{"formula": "Sc₅MgPd₆", "sg": "Immm, no. 71", "xc": "DFT-r2SCAN", "density of electronic states at εF [per eV per atom]": 0.54}
{"formula": "HfZrNb2Ge2", "sg": "I4mm", "xc": "DFT-r2SCAN", "density of electronic states at εF [per eV per atom]": 0.45}